Calculated properties

When In2PAs (Pca21) is calculated with HSE06 (remark: doubtful: the gap is so narrow that the bands may be crossed or inverted), the calculated direct gap E_g,dir is 0.171 eV.
We ran r2SCAN+D3(BJ) on a neutral Se vacancy (site 2 of 4) in HfTiPt2Se8 (P2/m) (24-atom cell) and found that its average outward relaxation of the first-neighbor shell around the defect is 0.035 Å and its greatest distance moved by any host atom is 0.047 Å.
We ran r2SCAN on CaRu2As2(100) surface (I4/mmm) (6.2 Å thick film) and found that its surface energy γ is 1.57 J m-2.
When a Te_Se center (5-fold site) in BaBiSe3 (P-1) (1 in every 18 substituted) is calculated with PET-OMat-S (machine-learned potential), the substitution energy is 0.49 eV.
We ran r2SCAN+rVV10 on an Ag_Pt center (10-fold site) in YScPt2 (P21/m) (1 in every 16 substituted) and found that its substitution energy is 2.01 eV.
When a neutral As vacancy (site 3 of 3) in Ga6AlAs7 (R3) (42-atom cell) is calculated with DD-PBE0 (remark: doubtful), the calculated width of the largest electronic gap close to E_F is 0.438 eV and the total magnetic moment per cell is 1 Bohr magnetons.
When Nb2RuAl3(10-10) surface (P63/mmc) (4.5 Å thick film) is calculated with PBEsol (remark: doubtful), the workfunction is 3.96 eV.
When a Co_Sn center in chalcopyrite ZnSnAs2 (I-42d) (1 in every 10 substituted) is calculated with OFR2 (remark: doubtful: it includes the strain energy of another functional's geometry), the substitution energy is 1.39 eV.